According to DFT (r2SCAN), tetragonal intermetallic Sc4TiPd5 (No. 123) has a wavelength (dip in reflectance) of 440 nm and a reflectance (dip in reflectance) of 24 %.
At the DFT (r2SCAN) level, tetragonal intermetallic ScMnRh2 (No. 123) shows a site moments (Sc) of -0.09 μB, a site moments (Mn) of 4.01 μB and a site moments (Rh) of 0.37 μB.
At the DFT (r2SCAN) level, orthorhombic intermetallic Ag5In3 (No. 65) shows a nearest neighbours (Ag–In) of 2.91 Å and a nearest neighbours (Ag–Ag) of 2.98 Å.
At the DFT (r2SCAN) level, monoclinic Ca3Ag2Ge4 (calcium silver germanide) (No. 12) shows a nearest neighbours (Ge–Ge) of 2.40 Å, a nearest neighbours (Ag–Ge) of 2.54 Å and a nearest neighbours (Ca–Ge) of 3.10 Å.